Simulation summary

O-vacancy defect in a-InGaZnO₄ cooled at 3 K ps⁻¹ (168-atom supercell, sample 4) was studied in HISS (remark: a learned potential made the glass; not checked against measurements), where its thermodynamic (+2/0) level measured downwards from the conduction band minimum, with the site optimized separately for each charge state equals -0.15 eV.